Simulation summary

Te (Pm-3m, cubic), (001) facet, 13.0 Å thin film; mBEEF; surface energy: 0.13 J/m²